Q: What does DFT-HSE06 give for Mn2PtO6 (space group P321)?
A: The calculated smallest direct band-gap energy E$_{g}$,dir is 1.75 eV and the calculated band gap including spin-orbit coupling is 1.68 eV.

Q: What does DFT-r2SCAN give for rhombohedral PaCe$_{3}$Sr$_{4}$N$_{8}$ (space group R$\bar{3}$m)?
A: The DOS at E$_{F}$ is 0.56 per eV per atom.

Q: What does r2SCAN+rVV10 give for trigonal AlHgTeBr (space group P3m1)?
A: The volume is 33.5 A^3/atom.

Q: What does DFT-r2SCAN give for monoclinic BiTi$_{3}$Te (space group P2$_{1}$/m)?
A: The ⟨q$_{Bader}$⟩(Ti) is 0.84 e, the ⟨q$_{Bader}$⟩(Bi) is -1.29 e and the ⟨q$_{Bader}$⟩(Te) is -1.25 e.